crystal  space group  case  functional  remark  result
bare InP(110)  -  Mo atom (bonded to 6 F, and to P of the surface) of intact adsorbed MoF6, coverage 0.68 per nm²  r²SCAN on r²SCAN+rVV10 geometries  less sure, as electrons probably drifted into a level that the hole pulls down  Bader charge of Mo (with the core hole, counting its charge) 2.51 e; adsorbate's gain of Bader electrons with the core hole (which overstates the charge transfer) 1.02
p(2×1)-O/Mo(110) (0.5 ML, threefold hollow)  -  surface Mo atom (bonded to 2 O and 10 Mo, and to O of the adsorbate; 1.0 Å below the adsorbate-free surface's top heavy atom) beside reacted Ti(OiPr)4 (split into C9H21O3Ti (on Mo and O) and C3H7O (on Mo)), coverage 0.55 per nm²  r²SCAN on r²SCAN+rVV10 geometries  other products may be lower  Bader charge of Mo (ground state) 0.72 e; Bader charge of Mo (with the core hole, counting its charge) 0.28 e
interstitial Mo in amorphous Ta3N5  -  charge 0, mean over cells  r2SCAN  a learned potential made the glass; charge or spin leaves the guest in some cells  Bader charge of Mo (at the start of migration) 1.56 e; net spin moment (at the start of migration) 0.0 μB; distance from Mo to its nearest atom (at the start of migration) 2.02 Å; strain energy of the glass (at the start of migration) 3.17 eV
2H-MoS2  P63/mmc  Se on S's site next to Se on S's site, 2H polytype, at the measured lattice, charge 0  r2SCAN  -  Bader charge of Mo (mean over 3 atoms 1.9 Å from the defect's centre) 1.15 e; Bader charge of S (mean over 11 atoms 3.5 Å from the defect's centre) -0.63 e; Bader charge of Mo (one atom 3.7 Å from the defect's centre) 1.24 e; Bader charge of Mo (mean over 2 atoms 4.8 Å from the defect's centre) 1.24 e; Bader charge of Mo (mean over 2 atoms 4.9 Å from the defect's centre) 1.24 e; Bader charge of S (one atom 5.7 Å from the defect's centre) -0.62 e
Si(111) surface with each topmost Si atom capped by one OH  -  Mo atom (in Cl2MoO2; bonded to 2 O and 2 Cl, and to 2 O of the surface) of reacted MoO2Cl2 (split into Cl2MoO (on O) and O (on Si)), coverage 0.87 per nm²  r²SCAN on r²SCAN+rVV10 geometries  an idealized termination; other products may be lower; less sure, as electrons probably drifted into a level that the hole pulls down  Bader charge of Mo (with the core hole, counting its charge) 1.90 e; adsorbate's gain of Bader electrons with the core hole (which overstates the charge transfer) 0.40
bare monoclinic ZrO2(001)  -  Mo atom (in ClMoO2; bonded to 2 O and Cl, and to 2 O of the surface) of reacted MoO2Cl2 (split into ClMoO2 (on O and Zr) and Cl (on Zr)), coverage 0.93 per nm²  r²SCAN on r²SCAN+rVV10 geometries  the surface is metastable, as it has a lower form; other products may be lower; less sure, as electrons probably drifted into a level that the hole pulls down  Bader charge of Mo (with the core hole, counting its charge) 2.29 e; adsorbate's gain of Bader electrons with the core hole (which overstates the charge transfer) 0.61
ZrSi2  Cmcm  Mo(i) migration, axes c < a < b  r2SCAN  -  Bader charge of Mo (at the transition state) -0.16 e; magnetic moment of Mo (at the transition state) 0 μB; relaxation volume (at the transition state) 19.5 Å³; shortest Mo-Si distance (at the transition state) 2.38 Å; shortest Mo-Zr distance (at the transition state) 2.74 Å
NiSi2  Fm-3m  Mo migration by the vacancy mechanism, on Ni's site, paired with a vacancy of Ni  r2SCAN  -  Bader charge of Mo (at the transition state) 0.17 e; magnetic moment of Mo (at the transition state) 0 μB; relaxation volume (at the transition state) 7.0 Å³; shortest Mo-Si distance (at the transition state) 2.41 Å; shortest Mo-Ni distance (at the transition state) 2.59 Å
extra Mo atom in organosilicate glass (SiCOH), CH2 bridge fraction 25%  -  charge 0, mean over cells' lowest sites  r2SCAN  the glass is a bond-switching model  Bader charge of Mo 1.21 e
interstitial Mo in amorphous Y2O3  -  charge 0, mean over cells' lowest sites  r2SCAN  a learned potential made the glass; charge or spin leaves the guest in some cells  Bader charge of Mo 0.56 e; net spin moment 2 μB
bare wurtzite ZnO(10-10)  -  Mo atom (in ClMoO2; bonded to 2 O and Cl, and to 2 O of the surface) of reacted MoO2Cl2 (split into ClMoO2 (on O and Zn) and Cl (on Zn)), coverage 0.75 per nm²  r²SCAN on r²SCAN+rVV10 geometries  other products may be lower  Bader charge of Mo (ground state) 2.65 e
interstitial Mo in amorphous Al2SiO5  -  charge +3, mean over cells' lowest sites  r2SCAN  a learned potential made the glass  Bader charge of Mo 1.92 e; net spin moment 3 μB